Computed values

Crystal & Space group & Functional & Result \\
\hline
ordered PdSn0.25Si0.75 & Pm & r²SCAN & unscreened Drude ħω_p 5.24 eV; minimum unscreened plasma energy over polarizations 4.63 eV; lowest plasmon energy ħω_pl 17.66 eV; opaque-surface solar absorptance α_sol 43 %; luminous transmittance T_lum for a 10 nm thin film 22 %; spectral width of the indefinite-permittivity range 0.00 eV \\
Al2ZnCuSc4 & R-3m & r²SCAN & average Bader charge of Sc 1.40 e; average Bader charge of Cu -1.38 e; average Bader charge of Zn -1.16 e; average Bader charge of Al -1.53 e \\